DFT results

| Compound | Symmetry | System | Theory | Remark | Result |
|---|---|---|---|---|---|
| Q³ α-cristobalite SiO$_2$(101) surface (4.9 SiOH nm⁻²) | - | band of the bend of OH bonded to Si (mixed with the motion of the slab's own bonds; Si-O stretch of OH bonded to Si; 2 modes per cell) at the reacting site before the step O-H* + Hf(MeCp)2Me(OMe) → O-Hf(MeCp)2(OMe)* + CH4, A$_{cell}$ = 1.6 nm² | rev-vdW-DF2 | such values missed their lab check in r2SCAN+rVV10 | ω$_{harm}$ (intensity-weighted mean) 976 cm^-1 |
| wurtzite GaN | P63mc | B on Ga's site next to a vacancy of Ga, charge -3, C1 symmetry, local vibrational mode: the highest of 6 found about its light atoms, mainly a stretch of N-B | DFT (r2SCAN) | the defect has a further local mode, which wasn't calculated; further local modes may be missing | harmonic vibrational frequency 943 cm^-1; harmonic wavenumber ν̃ after ¹¹B → ¹⁰B isotope substitution of the defect boron atom 966 cm^-1; harmonic frequency ω with nitrogen-15 substituted for one nitrogen-14 atom at a distance of 1.51 Å from the defect's boron 929 cm^-1 |
| otherwise unpassivated Si(001)-2×1 surface | - | band of the Ge-H stretch of GeH bonded to three Si (one mode per cell) at the reacting site before the step Cl* + H* → HCl(g) (at the two atoms of one dimer (Si-Cl and Ge-H)), A$_{cell}$ = 2.4 nm² | r²SCAN+rVV10 | - | harmonic frequency 2083 cm^-1; band position with Morse anharmonic correction 2004 cm^-1; ω$_{harm}$ (D in place of H) 1483 cm^-1 |
| monoclinic HfO$_2$ | - | C-for-O substitution complexed with a Si-for-Hf substitution, charge +3, at a 3-fold site of O, C1 symmetry, local vibrational mode: the highest of 2, mainly a stretch of O-C | PBEsol at r²SCAN's lattice | its lab check passed, but had no case like this | harmonic vibrational frequency 1249 cm^-1 |
| β-Si$_3$N$_4$(0001) with 6.0 NH$_2$/nm² and 6.0 NH/nm² | - | band of the C-C stretch of CH bonded to two C and Hf (mixed with the bend of CH bonded to two C and Hf; the 2nd highest in wavenumber of 3 such; 6 modes per cell) at the reacting site after the step N-H* + Hf(MeCp)2Me(OMe) → N-Hf(MeCp)2(OMe)* + CH4, A$_{cell}$ = 1.5 nm² | r²SCAN+rVV10 | such values missed their lab check in r2SCAN+rVV10; the product may have lower forms | ω$_{harm}$ (intensity-weighted mean) 1407 cm^-1; ω$_{harm}$ (D in place of H) 1362 cm^-1 |
| 4H-SiC | - | N-for-C substitution complexed with a S-for-C substitution, 4H polytype, charge +1, Cs symmetry, local vibrational mode: the 2nd highest of 2, in a phonon gap | RPBE at r²SCAN's lattice | its lab check passed, but had no case like this | harmonic frequency calculated in the 96-atom host supercell with one k-point 637 cm^-1 |
| α-Al$_2$O$_3$(0001) (hydroxylated, bridging OH: 15.3 nm⁻²) | - | band of the O-H stretch of weakly hydrogen-bonded OH bonded to two Al (the higher in wavenumber of 2 such; 2 modes per cell) at the reacting site after the step O-H* + MoOCl4 → O-MoOCl3* + HCl, A$_{cell}$ = 1.4 nm² | DFT (PBEsol) | such values missed their lab check in r2SCAN+rVV10; the product may have lower forms | ω$_{harm}$ (intensity-weighted mean) 3530 cm^-1 |